Task: estimate the DD-RSH-CAM result for N on the O site (N_O) in CaOHCl (P6₃mc) (remark: further charges may be stable).
Answer: (0/−) level relative to the valence band maximum 5.28 eV and (0/−) level's depth below the conduction band minimum 3.66 eV

Task: estimate the HSE06 result for a (001) slab of Zr₈Y₂O₁₉ (P4̄m2) (outermost layer O, subsurface Zr, O, O and Zr, from the bulk band edges).
Answer: CBM depth below vacuum 4.7 eV